DFT results

[LDA] Na2CsBN2 (I4/mmm) (remark: without LO-TO splitting): highest optical phonon frequency at Γ = 1690 cm⁻¹
[HISS] MgZn4Se2Te3 (I-4m2), on the lattice of MgCd4Se2Te3: calculated smallest valence-to-conduction band gap at the same k-point = 1.885 eV
[rVV10] BaAs2O4 (R-3m) (remark: doubtful: two programs disagree under rVV10): softest optical mode frequency at q = 0 (negative if unstable) = -74.01 cm⁻¹
[PBEsol] NaGaTe2 (P-3m1): electronic density of states near the Fermi level (within about 0.2 eV) = 0.266 states/eV per atom, avg. Fermi velocity v_F = 4.322 10⁵ m/s